{"formula": "Ca2HfZrSb4", "sg": "No. 10", "xc": "PBEsol", "DOS near EF (about ±0.2 eV) [states/eV per atom]": 0.221}